Computed values

ferroelectric LiTaO3 (space group R3c), Al substituting for Li, 1 in 8 by optB88-vdW (remark: doubtful: the moment doesn't fit the electron count, so bands are partly filled on this k-mesh) -> net spin magnetisation per cell 0.597 μB, max. atomic spin moment m_s 0.104 μB
Cu₂InAlSSe₃ (space group P1), neutral copper-on-aluminum antisite defect, 40-atom cell by DFT-PBEsol (remark: doubtful) -> net spin magnetisation per cell 0.336 μB, max. atomic spin moment m_s 0.041 μB
MgPd2Al2 (space group P-1) by DFT-r2SCAN -> cell volume per atom 16 Å³ per atom
Cs₂BaCd₂Te₄(010) surface (space group C2/m), 7.1 Å film by DFT-r2SCAN -> calculated E_g^dir 0.812 eV
Cr₃Ga₄ (space group C2/m), vanadium-for-chromium substitution (next to 5 Cr and 7 Ga), 1 in 18 by DFT-r2SCAN (remark: doubtful: the reference from which the result counts may be unsound) -> substitution energy -0.9 eV
Sc₅NO₅ (space group C2/m) by DFT-PBEsol -> formation energy per atom -3.2 eV/atom
HfTe₄ (space group P4/mcc) by DFT-r2SCAN -> average DOS within approximately ±0.2 eV of the Fermi level 0.169 states/eV per atom
Mn₄NiPd₅Cu₂ (space group I4/mmm) by N12 (remark: doubtful: it includes the strain energy of another functional's geometry) -> excess enthalpy over a mechanical mixture of P4/mmm Mn₂Pd₃Cu and P4/mmm Mn₂Ni₃Cu 16.04 meV/atom